{"compound": "pyrite-type CdS2", "space_group": "Pa-3", "method": "DFT-HSE06", "theoretical band gap [eV]": 2.22}
{"compound": "SnPN3", "space_group": "P21", "method": "DFT-HSE06", "theoretical band gap [eV]": 3.76}
{"compound": "Ta2Mo2C3", "space_group": "R-3m", "method": "DFT-r2SCAN", "theoretical band gap [eV]": 0.00}
{"compound": "ZnCa4O5", "space_group": "I4", "method": "DFT-HSE06", "theoretical band gap [eV]": 4.88}